r2SCAN predicts that the (111) facet of cubic Sr [Im-3m] (film 5.4 angstroms in thickness) has a work function of 2.27 eV. In the lab, Sr (Fm-3m) shows a work function of 2.74 eV (approximate, photoelectric threshold).
r2SCAN gives a W-on-vanadium substitution in tetragonal Rh6VZr [P4/mmm] (on 1 of 4 sublattice sites) a lattice constant a of 3.856 Å, a lattice constant c of 7.741 Å, a mean distance from the doped site to its 12 nearest neighbours of 2.687 Å and a change in volume per atom of 0.563 %.
r2SCAN-L gives a neutral vacant Ba site in trigonal Mg6Ba2Ge3 [P31m] (33-atom simulation cell, with respect to the elemental phases) (remark: doubtful: it includes the strain energy of another functional's geometry) a formation energy of 2.88 eV.
MS0 gives a Sn-on-Ga substitution (4-fold site) in orthorhombic Ga3AgAu4La2 [C222] (on 1 of 9 sublattice sites) (remark: doubtful: it includes the strain energy of another functional's geometry) a substitution energy of -0.31 eV.
MACE-MPA-0 (machine-learned potential) gives the (010) surface of GeSiN2O [Cc] (5.6 Å film) a surface energy of 1.66 J/m².
PBEsol predicts that a slab model of the (11-20) surface of CuYP (≈8-Å-thick layer with the outermost Cu substituted by Ag, indices in the ordered crystal's lattice basis) has a density of states within about 0.2 eV of the Fermi level of 0.589 states/eV per atom.
r2SCAN gives the (11-20) surface of YNbN2 [P63/mmc] (7.9 Å film) a density of states within about 0.2 eV of the Fermi level of 0.388 states/eV per atom.
r2SCAN+SOC gives the (100) facet of β-MoGe2 [I4/mmm] (film 9.9 angstroms in thickness) a surface energy of 2.09 J/m².
r2SCAN gives the (101) surface of Mg4SnSb [P4/mmm] (11.8 Å film) a mean distance to the nearest neighbour of 2.878 Å, a distance between the film's outermost nuclei of 9.582 Å and a shortest distance between two atoms of 2.799 Å.
HSE06 predicts that a C-on-N substitution in monoclinic SnLa2CaN [P2/m] (on 1 of 6 sublattice sites) has a density of states within about 0.4 eV of the Fermi level of 0.331 states/eV per atom.
optB88-vdW gives a neutral native Be interstitial in trigonal BeSrSbH [P3m1] (72-atom simulation cell, with respect to the elemental phases) (remark: doubtful: it includes the strain energy of another functional's geometry) a formation energy of 3.50 eV.
HSE06 gives a slab model of the (010) surface of ZnHf2Si (≈9-Å-thick layer with the outermost Zn substituted by Cd, indices in the ordered crystal's lattice basis) a density of states within about 0.2 eV of the Fermi level of 0.627 states/eV per atom.